Simulation summary

ωB97M-V/SMD//B3LYP-D4 with no outer waters run on [Ti(NH3)(H2O)6]⁴⁺(aq), capped trigonal prismatic, spin multiplicity 1 finished: intrinsic atomic orbital (IAO) charge of the Ti atom = 1.68 e, intrinsic atomic orbital charge on the ammonia ligand = 0.41 e, mean net charge per inner-sphere water molecule in the intrinsic atomic orbital basis = 0.32 e, max q_IAO(H) = 0.474 e